First-principles data

indium gallium oxide (amorphous, 2 In per 1 Ga), In atom (bonded to 6 O at 2.11 to 2.34 Å), defect-free, melt-quenched sample 6; r²SCAN with semicore states (remark: such values missed their lab check, which had only other elements; a learned potential made the glass); quadrupole coupling C_Q of ¹¹⁵In: 144 MHz
indium zinc oxide (amorphous, 5 In per 1 Zn), In atom (bonded to 5 O at 2.04 to 2.24 Å), defect-free, melt-quenched sample 4; r²SCAN with semicore states (remark: such values missed their lab check, which had only other elements; a learned potential made the glass); quadrupole coupling C_Q of ¹¹⁵In: 101 MHz
amorphous In2O3, In atom (bonded to 6 O; 3.37 Å from the defect) at an O vacancy (charge +2; the missing O was bonded to 3 In; nearest metals In at 2.0 Å, In at 2.1 Å, In at 2.2 Å, In at 3.4 Å and In at 3.6 Å); HSE06 on r²SCAN geometries (remark: such values missed their lab check, which had only other elements; a learned potential made the glass); quadrupole coupling C_Q of ¹¹⁵In: -245 MHz
indium gallium oxide (amorphous, 1 In per 2 Ga), In atom (bonded to 6 O; to 5 O without the defect; 2.83 Å from the defect) at interstitial H (charge -1; as a hydroxyl; nearest metals Ga at 2.5 Å, Ga at 2.6 Å, In at 2.6 Å, Ga at 2.8 Å and In at 2.8 Å); r2SCAN (remark: such values missed their lab check, which had only other elements; a learned potential made the glass; metals trap two of the electrons, and in HSE06 such forms are almost never as stable as charge +1; includes a lasting rearrangement of the glass); quadrupole coupling C_Q of ¹¹⁵In: 297 MHz; field-gradient asymmetry η: 0.81
amorphous mixed oxide of indium, gallium and zinc in the atomic proportions 3:1:1, In atom (bonded to 6 O; 3.68 Å from the defect) at an O vacancy (charge 0; the missing O was bonded to 2 In and 2 Zn; nearest metals Zn at 1.4 Å, Zn at 1.5 Å, In at 2.4 Å, In at 2.6 Å and Zn at 3.6 Å); LAK on r²SCAN geometries (remark: such values missed their lab check, which had only other elements; a learned potential made the glass); quadrupole coupling C_Q of ¹¹⁵In: 169 MHz
amorphous mixed oxide of indium, gallium and zinc in the atomic proportions 5:1:6, In atom (bonded to 5 O; to 6 O without the defect; 3.40 Å from the defect) at interstitial H (charge -1; as a hydroxyl; nearest metals Zn at 2.6 Å, In at 2.7 Å, Ga at 2.8 Å, In at 2.9 Å and In at 2.9 Å); r2SCAN (remark: such values missed their lab check, which had only other elements; a learned potential made the glass; it may ionize in a larger cell; metals trap two of the electrons, and in HSE06 such forms are almost never as stable as charge +1); quadrupole coupling C_Q of ¹¹⁵In: 231 MHz; field-gradient asymmetry η: 0.62
indium zinc oxide (amorphous, 1 In per 3 Zn), In atom (bonded to 6 O; 3.37 Å from the defect) at interstitial H (charge +1; as a hydroxyl; nearest metals Zn at 2.2 Å, Zn at 2.3 Å, Zn at 2.5 Å, Zn at 2.7 Å and Zn at 2.7 Å); r2SCAN (remark: such values missed their lab check, which had only other elements; a learned potential made the glass); quadrupole coupling C_Q of ¹¹⁵In: -78 MHz; field-gradient asymmetry η: 0.43
indium zinc oxide (amorphous, 2 In per 1 Zn), In atom (bonded to 6 O at 2.09 to 2.40 Å), defect-free, melt-quenched sample 5; r²SCAN with semicore states (remark: such values missed their lab check, which had only other elements; a learned potential made the glass); quadrupole coupling C_Q of ¹¹⁵In: 190 MHz
amorphous mixed oxide of indium, gallium and zinc in the atomic proportions 1:2:1, In atom (with a share of the trapped electrons; neighbours O at 2.14, 2.22, 2.27, 2.42 and 2.45 Å; nearest metal Zn at 3.02 Å; 3.4 Å from the defect) at an O vacancy holding one H (charge -1; as H on metal; the missing O was bonded to 2 In, 1 Ga and 1 Zn; nearest metals Zn at 1.9 Å, In at 2.3 Å, In at 2.3 Å, Ga at 2.5 Å and In at 3.4 Å); r2SCAN (remark: such values missed their lab check, which had only other elements; a learned potential made the glass; it may ionize in a larger cell; metals trap two of the electrons, and in HSE06 such forms are almost never as stable as charge +1; the sign means little, as η is near 1); quadrupole coupling C_Q of ¹¹⁵In: 172 MHz; field-gradient asymmetry η: 0.83
amorphous mixed oxide of indium, gallium and zinc in the atomic proportions 10:1:1, In atom (neighbours O at 2.07, 2.12, 2.15 and 2.16 Å; H at 1.89 Å; nearest metal In at 3.30 Å; 1.9 Å from the defect) at an O vacancy holding one H (charge -1; as H on metal; the missing O was bonded to 3 In and 1 Ga; nearest metals In at 1.8 Å, Ga at 1.9 Å, In at 2.4 Å, In at 2.8 Å and In at 3.4 Å); HSE06 on r²SCAN geometries (remark: such values missed their lab check, which had only other elements; a learned potential made the glass; it may ionize in a larger cell; metals trap two of the electrons, and in HSE06 such forms are almost never as stable as charge +1; the sign means little, as η is near 1); quadrupole coupling C_Q of ¹¹⁵In: -241 MHz; field-gradient asymmetry η: 0.94
amorphous mixed oxide of indium, gallium and zinc in the atomic proportions 2:1:3, In atom (with a share of the trapped electrons; neighbours O at 2.12, 2.18 and 2.23 Å; nearest metal In at 3.05 Å; 3.04 Å from the defect) at an O vacancy holding one H (charge -1; as H on metal; the missing O was bonded to 2 In and 2 Zn; nearest metals Zn at 1.8 Å, Zn at 1.9 Å, In at 2.4 Å, In at 3.1 Å and Zn at 3.5 Å); HSE06 on r²SCAN geometries (remark: such values missed their lab check, which had only other elements; a learned potential made the glass; the structure isn't a minimum in HSE06; it may ionize in a larger cell; metals trap two of the electrons, and in HSE06 such forms are almost never as stable as charge +1); quadrupole coupling C_Q of ¹¹⁵In: 338 MHz; field-gradient asymmetry η: 0.35
amorphous mixed oxide of indium, gallium and zinc in the atomic proportions 3:1:2, In atom (with a share of the trapped electrons; neighbours O at 2.09, 2.14 and 2.19 Å; nearest metal Ga at 3.04 Å; 4.76 Å from the defect) at an O vacancy holding one H (charge -1; as H on metal; the missing O was bonded to 1 In and 2 Zn; nearest metals Zn at 1.8 Å, Zn at 2.0 Å, In at 2.1 Å, In at 3.3 Å and Ga at 3.4 Å); LAK on r²SCAN geometries (remark: such values missed their lab check, which had only other elements; a learned potential made the glass; it may ionize in a larger cell; metals trap two of the electrons, and in HSE06 such forms are almost never as stable as charge +1); quadrupole coupling C_Q of ¹¹⁵In: -287 MHz; field-gradient asymmetry η: 0.53
amorphous mixed oxide of indium, gallium and zinc in the atomic proportions 4:1:1, In atom (bonded to 5 O; 3.06 Å from the defect) at interstitial H (charge -1; as a hydroxyl; nearest metals Ga at 2.4 Å, In at 2.7 Å, In at 2.7 Å, In at 2.9 Å and In at 3.1 Å); HSE06 on r²SCAN geometries (remark: such values missed their lab check, which had only other elements; a learned potential made the glass; metals trap two of the electrons, and in HSE06 such forms are almost never as stable as charge +1; includes a lasting rearrangement of the glass); quadrupole coupling C_Q of ¹¹⁵In: -244 MHz
amorphous mixed oxide of indium, gallium and zinc in the atomic proportions 1:1:2, In atom (bonded to 5 O; 2.81 Å from the defect) at an O vacancy holding two H (charge +2; as one H on metal and a hydroxyl; the missing O was bonded to 1 In, 1 Ga and 2 Zn; nearest metals Zn at 2.0 Å, Zn at 2.0 Å, In at 2.2 Å, Ga at 2.4 Å and Zn at 3.4 Å); HSE06 on r²SCAN geometries (remark: such values missed their lab check, which had only other elements; a learned potential made the glass); quadrupole coupling C_Q of ¹¹⁵In: -310 MHz
amorphous In-Ga oxide (In:Ga = 3:1), In atom (bonded to 6 O; 2.52 Å from the defect) at interstitial H (charge -1; as a hydroxyl; nearest metals In at 2.5 Å, Ga at 2.7 Å, In at 2.8 Å, In at 2.8 Å and In at 3.1 Å); HSE06 on r²SCAN geometries (remark: such values missed their lab check, which had only other elements; a learned potential made the glass; metals trap two of the electrons, and in HSE06 such forms are almost never as stable as charge +1); quadrupole coupling C_Q of ¹¹⁵In: -281 MHz
indium zinc oxide (amorphous, 1 In per 2 Zn), In atom (with a share of the trapped electrons; neighbours O at 2.13, 2.25 and 2.27 Å; nearest metal Zn at 3.07 Å; 2.42 Å from the defect) at interstitial H (charge -1; as a hydroxyl; nearest metals In at 2.4 Å, Zn at 2.5 Å, Zn at 2.5 Å, In at 2.6 Å and Zn at 3.4 Å); r2SCAN (remark: such values missed their lab check, which had only other elements; a learned potential made the glass; it may ionize in a larger cell; metals trap two of the electrons, and in HSE06 such forms are almost never as stable as charge +1); quadrupole coupling C_Q of ¹¹⁵In: -290 MHz; field-gradient asymmetry η: 0.45